Simulation summary

SiO$_{2}$(101) (α-cristobalite, 4.9 single silanols/nm²), gain peak (mostly the bend of OH bonded to Si; the lower in wavenumber of 2 such) in the infrared difference spectrum (after less before, reacting groups only, field normal to the surface, 20 cm-1 line width) of the step O-H* + SiMe3(NC4H8) → O-SiMe2(NC4H8)* + CH4, 1.6 nm² per periodic cell; r²SCAN+rVV10 (remark: such values missed their lab check in r2SCAN+rVV10; the product may have lower forms); harmonic vibrational frequency 1050 cm-1